DFT results

HfRhAgSn [F-43m]; r2SCAN+SOC; calculated band gap: 0.00 eV